Computed values

tetragonal Ba5Sn (#123) (on the lattice of Ba5Ga) was studied in HSE06 (remark: doubtful), where its density of states within about 0.2 eV of the Fermi level equals 1.076 states/eV per atom.